monoclinic InV$_{2}$Cl$_{6}$ (#10)
functional: r²SCAN+rVV10
bulk modulus: 17 GPa

tetragonal CoAl$_{2}$O$_{4}$ (cobalt aluminate) (#91)
functional: r²SCAN+U+rVV10
volume: 9 Å³ per atom

MnCoPtSn (F-43m)
functional: r2SCAN
net moment: 1.5 μB per atom

monoclinic ZrTa$_{5}$C$_{6}$ (#12)
functional: r2SCAN
volume: 11 Å³ per atom